{"compound": "gas-phase oxidative addition of CH3CH2I to RuCl2(CO)2 to form Ru(C2H5)Cl2I(CO)2", "method": "transition-state theory with Eckart tunneling on CCSD(T)//ωB97X-D3(BJ)", "remark": "the same calculation in ωB97M-V missed its lab check on rates; may be far slower at low pressure; backside and radical paths weren't searched; its basis overbinds saddles with such heavy atoms, so the barrier is probably too low", "common logarithm of the high-pressure limiting rate coefficient in cm³ molecule⁻¹ s⁻¹ at 100 °C": -18.2, "common logarithm of the high-pressure limiting rate coefficient in cm³ molecule⁻¹ s⁻¹ at 200 °C": -17.7, "common logarithm of the high-pressure limiting rate coefficient in cm³ molecule⁻¹ s⁻¹ at 300 °C": -17.3, "common logarithm of the high-pressure limiting rate coefficient in cm³ molecule⁻¹ s⁻¹ at 400 °C": -17.0}
{"compound": "gas-phase oxidative addition Pt(CH3)2(cod) + N2H4 -> Pt(CH3)2(NH2)2(cod) (cod = 1,5-cyclooctadiene)", "system": "cod: 1,5-cyclooctadiene", "method": "transition-state theory with Eckart tunneling on PBE0-D3(BJ)//ωB97X-D3(BJ)", "remark": "the same calculation in ωB97M-V missed its lab check on rates; spin-contaminated; may be far slower at low pressure", "common logarithm of the high-pressure limiting rate coefficient in cm³ molecule⁻¹ s⁻¹ at 100 °C": -51.4, "common logarithm of the high-pressure limiting rate coefficient in cm³ molecule⁻¹ s⁻¹ at 200 °C": -43.5, "common logarithm of the high-pressure limiting rate coefficient in cm³ molecule⁻¹ s⁻¹ at 300 °C": -38.3, "common logarithm of the high-pressure limiting rate coefficient in cm³ molecule⁻¹ s⁻¹ at 400 °C": -34.6}
{"compound": "the gas-phase abstraction Ru(MeCp)2 + NH2 → Ru(cyclo[C(CH2)CHCHCHCH])(MeCp) + NH3", "method": "transition-state theory with Eckart tunneling on PBE0-D3(BJ)//ωB97X-D3(BJ)", "remark": "not checked against measurements", "common logarithm of the high-pressure limiting rate coefficient in cm³ molecule⁻¹ s⁻¹ at 100 °C": -14.6, "common logarithm of the high-pressure limiting rate coefficient in cm³ molecule⁻¹ s⁻¹ at 200 °C": -14.4, "common logarithm of the high-pressure limiting rate coefficient in cm³ molecule⁻¹ s⁻¹ at 300 °C": -14.2, "common logarithm of the high-pressure limiting rate coefficient in cm³ molecule⁻¹ s⁻¹ at 400 °C": -14.0}